First-principles data

Formula & System & Method & Remark & Result \\
\hline
a-SiO2 (4.1 OH/nm²) & reaction C6H4N3* + H2O → benzotriazole + OH* at a full inhibitor layer of benzotriazole (bound by benzotriazole + OH* → C6H4N3* + H2O; 2.1 per nm²), in-plane cell area 1.45 nm², pressure of the gas 10 Pa & transition-state theory on r2SCAN+rVV10 & this method missed its lab check on layers' densities and losses; a higher saddle may lie on the way; one patch of a glass that a learned potential made; the slab has a lower form & log10 of the net rate per site in s⁻¹ at 150 °C, ignoring competing reactions 1.3; log10 of the net rate per site in s⁻¹ at 250 °C, ignoring competing reactions 1.2; log10 of the net rate per site in s⁻¹ at 350 °C, ignoring competing reactions 1.1; log10 of the net rate per site in s⁻¹ at 450 °C, ignoring competing reactions 1.0 \\
amorphous HfO2 with 6.7 OH per nm² & reaction [C4H9S]* + HfCl4 → Cl* + [C4H9S]HfCl3 at a full inhibitor layer of butanethiol (bound by BuSH + OH* → C4H9S* + H2O; 3.3 per nm²), less one molecule per cell,, 1.19 nm² cell, gas at 10 Pa & transition-state theory on HSE06-D3(BJ)//r2SCAN+rVV10 & not checked against measurements; from a constrained structure, not a true saddle; one patch of a glass that a learned potential made; the constraint may raise the top; the separated products may be too high; with estimated vibrations & log10 of the net rate per site in s⁻¹ at 150 °C, ignoring competing reactions -11.8; log10 of the net rate per site in s⁻¹ at 250 °C, ignoring competing reactions -5.8; log10 of the net rate per site in s⁻¹ at 350 °C, ignoring competing reactions -1.7 \\